First-principles data

Formula & Case & Method & Remark & Result \\
\hline
amorphous SiO$_2$ with 4.1 OH/nm² & band of the O-H stretch of OH bonded to Si (2 modes per cell) at the reacting site before the step O-H* + SiMe2(NMe2)2 → O-SiMe(NMe2)2* + CH4, 1.5 nm² cell & r²SCAN+rVV10 & such values missed their lab check in r2SCAN+rVV10; one small patch, and a learned potential made the glass & min. harmonic freq. in the band 3831 cm⁻¹; highest harmonic normal-mode frequency within the band 3861 cm⁻¹; harmonic infrared absorption frequency for surface-normal polarisation 3859 cm⁻¹; harmonic IR band position for light polarized parallel to the surface 3835 cm⁻¹ \\
H-terminated Si(001)-(2×1) & band of the bend of GeH bonded to Ge and two Si (4 modes per cell) at the reacting site before the step BH3(g) + H* → BH2* + H2(g) (at a surface Ge atom next to Ge), 2.4 nm² cell & r²SCAN+rVV10 & - & min. harmonic freq. in the band 541 cm⁻¹; highest harmonic normal-mode frequency within the band 573 cm⁻¹ \\